Simulation summary

AlTi<sub>3</sub>N in Cmcm, orthorhombic | HSE06 | Debye temperature (elastic) 707.8 K
Na3LiCa4Tl4Sn4 in P-43m | PBEsol | Debye temperature (elastic) 217.0 K